Calculated properties

Ni14RuGa [#38]
functional: r2SCAN
n(Ni 3d) per atom summed over filled states: 8.8
centre of gravity of the occupied Ni 3d states with respect to the Fermi energy: -2.27 eV
n(Ru 4d) per atom summed over filled states: 7.5
centre of gravity of the occupied Ru 4d states with respect to the Fermi energy: -3.04 eV
n(Ga 4s) per atom summed over filled states: 1.2
centre of gravity of the occupied Ga 4s states with respect to the Fermi energy: -8.05 eV

Rb2NaGaBi2 [#72]
functional: HSE06
theoretical min. direct gap: 0.71 eV
theoretical fundamental gap including spin–orbit effects: 0.15 eV
theoretical direct gap E_g,dir with spin-orbit coupling included: 0.15 eV

C18H16N2 [#14]
functional: r²SCAN+rVV10
hull distance: 154 meV atom⁻¹
atomisation energy per atom: 5.18 eV per atom
volumetric mass density: 1.36 g/cc

ZrTiGe [P-62m]
functional: r2SCAN
n(Zr 4d) per atom summed over filled states: 3.2
centre of gravity of the occupied Zr 4d states with respect to the Fermi energy: -1.56 eV
n(Ti 3d) per atom summed over filled states: 2.9
centre of gravity of the occupied Ti 3d states with respect to the Fermi energy: -1.26 eV
n(Ge 4s) per atom summed over filled states: 1.3
centre of gravity of the occupied Ge 4s states with respect to the Fermi energy: -8.88 eV

LaNiSb [#194]
functional: r2SCAN
EFG V_zz (La): -2.89 ×10²¹ V/m²
quadrupole asymmetry parameter for lanthanum: 0.00
magnitude of C_Q(La): 14.4 MHz
highest pure quadrupole resonance frequency of lanthanum: 3.09 MHz
EFG V_zz (Ni): 5.14 ×10²¹ V/m²
quadrupole asymmetry parameter for nickel: 0.00

C4H7N7O4 [#2]
functional: r²SCAN+rVV10
enthalpy of formation: -0.1 eV per atom

Ta4CoP [#124]
functional: r2SCAN
ρλ along the worst axis: 33.0 ×10⁻¹⁶ Ω m²

Y4SnSb2Se [#10]
functional: r²SCAN+rVV10
reflectivity for light of wavelength 450 nm: 36 %
reflectivity for light of wavelength 550 nm: 37 %
reflectivity for light of wavelength 633 nm: 37 %
reflectivity for light of wavelength 650 nm: 37 %